First-principles data

With PBE, we obtain for TaYO<sub>4</sub> (100) [I-4m2] (8.0 Å thick layer) a VBM depth below vacuum of 6.57 eV. Calculations on the (110) surface of zinc-blende GaP [F-43m] (7.8 Å film) with PBE yield a VBM depth below vacuum of 5.39 eV. Experiment gives it an ionisation energy of 5.98 eV (single crystal, (110) face, 1x1 surface). With PBE, we obtain for Pb<sub>3</sub>C<sub>2</sub>Ge (11-20) [P3m1] (6.0 Å thick layer) a VBM depth below vacuum of 3.69 eV. With LDA, we obtain for a 2D form of Hg<sub>2</sub>GeO<sub>4</sub> [Fddd] (1L) (remark: doubtful: it relaxed to a cell whose proportions differ from the given one's by over 8%) a VBM depth below vacuum of 7.12 eV. With LDA, we obtain for GaCsSe<sub>3</sub> (010) [P2<sub>1</sub>/c] (19.2 Å thick layer) a VBM depth below vacuum of 4.50 eV. With LAK, we obtain for Si-XII (11-20) (16.5 Å slab, dangling bonds saturated with H) a VBM depth below vacuum of 4.62 eV. With PBE, we obtain for ordered Mg<sub>0.5</sub>Zn<sub>0.5</sub>O (11-20) [R-3m] (6.1 Å thick layer) a VBM depth below vacuum of 4.92 eV. Calculations on ordered Bi<sub>2</sub>S<sub>1.5</sub>Te<sub>1.5</sub> (010) [Cm] (8.4 Å thick layer) with RPBE+D3 yield a VBM depth below vacuum of 4.76 eV. With WC, we obtain for ZnHg<sub>2</sub>Mg<sub>2</sub>Te<sub>5</sub> (010) [Cm] (6.8 Å thick layer) a VBM depth below vacuum of 5.24 eV. With HSE06@PBE, we obtain for ordered Sn<sub>0.5</sub>Si<sub>0.5</sub>O<sub>2</sub> (100) [P-42<sub>1</sub>m] (4.5 Å thick layer) a VBM depth below vacuum of 9.33 eV. Calculations on a sheet of TiSSe [P63mc] (2 layers) with r²SCAN (remark: doubtful) yield a VBM depth below vacuum of 6.49 eV. With PBE, we obtain for AlScO<sub>3</sub> (11-20) [R3c] (7.6 Å thick layer) a VBM depth below vacuum of 6.46 eV.